compound & space group & case & theory & remark & result \\
\hline
Sc$_{5}$Ti$_{4}$Pt$_{18}$ & No. 216 & - & r2SCAN meta-GGA & - & calculated energy gap 0.00 eV \\
Cu$_{2}$Te & No. 12 & - & r2SCAN meta-GGA & - & average volume per atom 19.7 Å³/atom \\
SrPt & No. 225 & - & HSE06 hybrid DFT & - & calculated E$_{g}$^dir 0.41 eV; calculated band gap in the presence of spin-orbit coupling 0.25 eV \\
PtGa & Pnma & - & r2SCAN meta-GGA & - & incompressibility 110 GPa \\
MgBe$_{2}$Te$_{3}$ & No. 36 & - & a search for surface states (r²SCAN+rVV10) & may differ on a face or cut of like energy & calculated portion of the bandgap spanned by surface states 0.17 eV; calculated intrusion of filled surface bands into the bulk gap 0.00 eV; calculated extension of empty surface states into the gap from the conduction band edge 0.17 eV \\
CuV2O6 & P21/c & (100) surface & r2SCAN meta-GGA & - & surface energy 0.65 J/m^2 \\
LaPt$_{2}$B$_{2}$C & No. 139 & - & r2SCAN meta-GGA & - & D$_{calc}$ 11.53 g/cc; energy relative to competing phases 22 meV per atom; cohesion energy 6.59 eV atom⁻¹; density of states at the Fermi level 0.34 per eV per atom \\
Mg$_{2}$Be$_{2}$As$_{2}$Te & No. 166 & - & HSE06+D3 & - & average volume per atom 17.6 Å³/atom \\
LaBi$_{2}$O$_{3}$N & No. 11 & - & r²SCAN+rVV10 & - & enthalpy of formation -1.64 eV atom⁻¹ \\
BeAl$_{2}$SiO$_{6}$ & No. 64 & (010) slab & r2SCAN meta-GGA & - & surface energy 1.62 J/m^2 \\
InAlAs$_{2}$ & No. 160 & - & r²SCAN+rVV10 & - & D$_{calc}$ 4.79 g/cc; energy relative to competing phases 25 meV per atom; cohesion energy 3.59 eV atom⁻¹ \\
Zr$_{3}$Ni$_{2}$Si$_{3}$ & No. 62 & - & r2SCAN meta-GGA & - & mean formation energy of a set of vacancies 2.00 eV \\
Na$_{2}$Sn$_{2}$(SO$_{4}$)$_{3}$ & No. 199 & - & DFT (PBEsol) & with most of the surface rearranged & Wulff-shape surface energy Σγ_hkl A$_{hkl}$/ΣA_hkl 0.29 J/m^2; equilibrium morphology flatness 1; elongation of the Wulff shape 1; Wulff crystal sphericity 0.94; formation energy ΔE$_{f}$ for a 5 nm crystallite -1.577 eV atom⁻¹ \\
HfFeP & No. 62 & - & r2SCAN meta-GGA & - & incompressibility 171 GPa \\
LiCrF$_{6}$ & No. 148 & (100) slab & r²SCAN+U & - & surface energy 0.13 J/m^2 \\
tetragonal LaBiOS$_{2}$ & - & neutral sulfur vacancy, S-rich & r²SCAN+rVV10 & - & defect formation energy 1.73 eV \\